Calculated properties

Sc₂PdAg [P4/mmm, no. 123] / PET-MAD-S 1.6 (machine-learned potential) / Hill shear modulus: 36.70 GPa / modulus of elasticity (Hill average): 96.71 GPa / c11: 128.0 GPa / c12: 66.61 GPa / c13: 69.50 GPa / c33: 128.9 GPa
HfZrO4 [Pmn21] / PBEsol / median photon energy of the optical transitions: 8.240 eV / mixing energy relative to HfO₂ and ZrO₂ in the Pnma structure: 0.869 meV atom⁻¹
Sr₃Ca₄Zn [P4/mmm, no. 123], (110) surface, film thickness 13.7 Å / r2SCAN / surface energy: 0.4 J/m^2
Sc₃ZnN [R3̄c, no. 167], (101̄0) surface, film thickness 5.3 Å / r²SCAN+D3(BJ) / work function: 3.2 eV
EuTaO4 [C2/c], N substituting for O (3-fold site), 1 in 16 / SevenNet-l3i5 (machine-learned potential) / substitutional energy: 4.7 eV
NaAlP₂Se₆ [C2, no. 5], isolated sheet, 1-layer / rVV10 / cleavage energy: 0.3 J/m^2
CuSO4, neutral Cu vacancy in a sheet, 24-atom cell / LDA / VBM depth below vacuum: 8.0 eV
NbW₃ [Fm3̄m, no. 225], (110) surface, film thickness 9.0 Å / optB86b-vdW / N(E) within ~0.2 eV of EF: 0.717 states/eV per atom